DFT results

When Al(CH₃)₂Cl* → Al(CH₃)Cl* + CH₃* on CH₃-precovered (7.9 nm⁻²) Al/Rh-terminated RhAl(110) (1.01 nm² cell) is calculated with rev-vdW-DF2, the aluminum-carbon distance in the activated complex (bond being broken) is 2.92 Å, the abs(ν_imag) at the TS, rigid slab is 19 cm^-1, the Bader charge on the adsorbate in the transition state (net) is 0.06 e and the zero-point energy correction to the forward activation energy is 0.05 eV.
We ran rev-vdW-DF2 on the reaction Al(acac)(CH3)2* → Al(acac)(CH3)* + CH3* on Al/Cu-terminated η2-CuAl(001) (axes b < c < a) (acac: acetylacetonate) and found that its aluminum-carbon distance in the activated complex (bond being broken) is 2.07 Å, its abs(ν_imag) at the TS, rigid slab is 56 cm^-1, its Bader charge on the adsorbate in the transition state (net) is -1.73 e and its zero-point energy correction to the forward activation energy is -0.01 eV.
We ran rev-vdW-DF2 on the reaction Al(C2H5)(Cp)* → Al(Cp)* + C2H5* on Al-terminated NiAl(100) and found that its aluminum-carbon distance in the activated complex (bond being broken) is 3.56 Å, its abs(ν_imag) at the TS, rigid slab is 163 cm^-1, its Bader charge on the adsorbate in the transition state (net) is -3.27 e and its zero-point energy correction to the forward activation energy is -0.03 eV.